When HfIr3Rh3As4 (Amm2, no. 38) (+2% biaxial strain in the (100) plane) is calculated with PBE, the DOS near EF (about ±0.4 eV) is 0.509 states/eV per atom, the E_strained − E_unstrained is 6.135 meV atom⁻¹ and the mean in-plane normal stress in the tension-positive convention is 2.725 GPa.